When amorphous Ta37Si35La28 oxynitride with 16% N is calculated with r2SCAN (remark: a learned potential made the glass), the formation energy is -2.837 eV/atom.